First-principles data

| Crystal | Space group | Method | Electron density of states mass [m_e] | Effective density of conduction states at 300 K [per cm³] | Distance to the next conduction band [eV] | Hole mass [m_e] | Hole density of states mass [m_e] | Effective density of valence states at 300 K [per cm³] |
|---|---|---|---|---|---|---|---|---|
| Sr(IO3)2·H2O | C2/c | r²SCAN | 1.9 | 6.7e+19 | 0.24 | 3.4 | 4.6 | 2.5e+20 |